DFT (r2SCAN) run on Ga₅Hf₃ (Cmcm) finished: states at Fermi level with spin-orbit coupling = 0.35 per eV per atom
DFT (r2SCAN) run on GaPtNb₂ (Pmmm) finished: states at Fermi level with spin-orbit coupling = 0.64 per eV per atom
DFT (r2SCAN) run on Pt₃Y₄Si (Pmm2) finished: states at Fermi level with spin-orbit coupling = 0.60 per eV per atom, cohesive energy with spin-orbit coupling = 5.75 eV/atom
DFT (r2SCAN) run on Au₂CoZr₅ (Pbam) finished: states at Fermi level with spin-orbit coupling = 0.91 per eV per atom